First-principles data

Crystal  Case  Theory  Remark  Surface-normal component of the infrared intensity per cell [km/mol]
α-cristobalite SiO2(101) surface with 4.9 single silanol groups per nm²  band of the O-H stretch of hydrogen-bonded OH bonded to Si (one mode per cell) at the reacting site before the step O-MoOCl3* + NH3 → O-MoOCl2(NH2)* + HCl (earlier: MoOCl4 binds at O-H and loses Cl as HCl), cell covering 1.6 square nanometres  rev-vdW-DF2  not checked against measurements  130